Simulation summary

crystal & space group & method & result \\
\hline
C$_{15}$H$_{11}$BrO$_{2}$S & P$\bar{1}$ & r2SCAN+rVV10 & ΔE$_{f}$ -0.07 eV atom⁻¹ \\
Sn$_{3}$InCo & C2/m & DFT (r2SCAN) & bare conduction-electron plasma energy E$_{p}$ 3.97 eV; minimum unscreened plasma energy over polarizations 3.79 eV; lowest-energy plasmon 13.71 eV; −Re(ε)/Im(ε) at a wavelength of 633 nm 0.06; total solar absorptance of an opaque surface 34 %; daylight transmittance of a 10 nm film 10 % \\
C12H12N2O2S2Zn & Fdd2 & r2SCAN+rVV10 & N 2p orbital occupancy per atom 2.9; band center ε_2p − E$_{VBM}$ of occupied N states -7.09 eV; H 1s orbital occupancy per atom 0.7; band center ε_1s − E$_{VBM}$ of occupied H states -6.57 eV; Zn 3d orbital occupancy per atom 10; band center ε_3d − E$_{VBM}$ of occupied Zn states -5.81 eV \\
GaIn$_{4}$Au$_{5}$ & P1 & DFT (r2SCAN) & Au 5d orbital occupancy per atom 9.6; centroid of the occupied Au 5d PDOS (E$_{F}$ = 0) -4.88 eV; In 5s orbital occupancy per atom 1.4; centroid of the occupied In 5s PDOS (E$_{F}$ = 0) -5.17 eV; In 5p orbital occupancy per atom 1.9; centroid of the occupied In 5p PDOS (E$_{F}$ = 0) -3.91 eV \\
edenharterite (PbTlAs$_{3}$S$_{6}$) & - & r2SCAN + spin-orbit coupling & magnitude of the valence-band spin splitting 6 meV; coefficient α of the SOC-induced valence-band spin splitting 0.10 eV Å; spin-splitting energy ΔE (CB) 31 meV \\
La$_{4}$As$_{2}$TeS & Imma & r2SCAN+rVV10 & bare conduction-electron plasma energy E$_{p}$ 3.50 eV; minimum unscreened plasma energy over polarizations 3.43 eV; lowest-energy plasmon 1.43 eV; above-plasmon transparency window width 0.42 eV; total solar absorptance of an opaque surface 60 %; daylight transmittance of a 10 nm film 62 % \\
ZnMg$_{3}$Sr$_{2}$ & R$\bar{3}$m & DFT (r2SCAN) & imaginary part of the interband dielectric function at 3 eV 5.6; imaginary part of the interband dielectric function at 5 eV 2.3 \\
YAl2Si2 & P-3m1 & DFT (r2SCAN) & reflectance (λ = 450 nm) 47 %; reflectance (λ = 550 nm) 46 %; reflectance (λ = 633 nm) 44 %; reflectance (λ = 650 nm) 45 % \\